[vdW-DF-cx] stannite Cu2CdSnS4: formation enthalpy = -0.54 eV per atom
[r2SCAN-L] tetragonal KHCl2 (I4/mcm): formation enthalpy = -1.40 eV per atom